TlAlPt<sub>4</sub>P<sub>3</sub>I<sub>3</sub> in P3m1, trigonal; DFT (r2SCAN) (remark: doubtful: it includes the strain energy of another functional's geometry); Pt<sub>4</sub>Tl<sub>2</sub>P<sub>3</sub>I<sub>3</sub>–Pt<sub>4</sub>Al<sub>2</sub>P<sub>3</sub>I<sub>3</sub> mixing energy (P3m1 endmembers as reference): 40.08 meV per atom